{"compound": "tetragonal CuAlS2(101) on top of cubic GaAs(110)", "method": "r2SCAN+rVV10 with HSE06 band edges", "VBM of CuAlS2 relative to GaAs [eV]": -0.795, "CBM of CuAlS2 relative to GaAs [eV]": 1.03}
{"compound": "NbGe2 contact to GaSb(110)", "method": "DFT-r2SCAN", "interface energy [J m⁻²]": 1.16}
{"compound": "vertical Bi2Se3/WSTe heterostructure of monolayers", "method": "r2SCAN+rVV10 with HSE06 band edges", "remark": "unreliable, as it has next to no gap", "CBM of Bi2Se3 relative to WSTe [eV]": -1.97}
{"compound": "Im-3m W(110) on Fm-3m Cu(110), fit 2", "method": "r2SCAN+rVV10", "separation work [J m⁻²]": 4.25, "shortest distance across the interface [Å]": 2.54, "contact potential across the interface [eV]": 0.528}
{"compound": "Mo3Si on Ga2AsP(110)", "method": "DFT-r2SCAN", "interface energy [J m⁻²]": 1.44}
{"compound": "cubic Ag(111) on hexagonal Si3N4(10-10), fit 3", "method": "r2SCAN+rVV10", "shortest distance across the interface [Å]": 2.21, "interfacial dipole shift [eV]": -2.20}
{"compound": "In(101)/B-type pentoxide-type Ta2O5(110) stack", "method": "r2SCAN+rVV10", "remark": "this method failed a lab check: a work of adhesion's change between two substrates", "ideal work of separation (W_sep) [J m⁻²]": 0.700, "adhesion energy Wad (capped at twice the metal's surface energy) [J m⁻²]": 0.702, "wetting angle θ [deg]": 68.9}
{"compound": "NiAl(110) on Al2O3(100) (β-gallia structure)", "method": "r2SCAN+rVV10 with HSE06 band edges", "n-type Schottky barrier [eV]": 2.49}
{"compound": "interface between Al3Cd and Al2O3", "method": "r2SCAN with HSE06 band edges", "remark": "a learned potential made the glass; doubtful", "p-type Schottky barrier [eV]": 4.76}
{"compound": "Mn3FeCo4(103) slab", "space_group": "P4/mmm, tetragonal", "method": "DFT-r2SCAN", "surface energy σ [J m⁻²]": 2.49}
{"compound": "HfO2(010) (Pbca) on hexagonal CdSe(11-20)", "method": "r2SCAN+rVV10", "separation work [J m⁻²]": 0.957, "shortest distance across the interface [Å]": 2.21, "interfacial dipole shift [eV]": 0.203}
{"compound": "tetragonal HgI2(001) on cubic RbCaF3(110), fit 3", "method": "r2SCAN+rVV10", "separation work [J m⁻²]": 0.267, "shortest distance across the interface [Å]": 2.78, "interfacial dipole shift [eV]": 0.0754}